- Sb2STe2 [No. 8], bromine incorporated on the sulfur sublattice (BrS) (3-fold site), substituted fraction x = 1/6: r²SCAN+D3(BJ) (remark: doubtful) total spin moment per cell 0.334 μB, maximum site-projected spin moment 0.035 μB
- Hg3ZrS2Cl6 [No. 14], neutral chlorine-on-sulfur antisite (ClS), 48-site supercell: GGA-PBEsol total spin moment per cell 1 μB, maximum site-projected spin moment 0.254 μB